Computed values

According to HSE, the (001) surface plane of Ca$_3$IrSn$_3$ (C2/m, No. 12) (14.3 Å film) has a workfunction of 3.81 eV.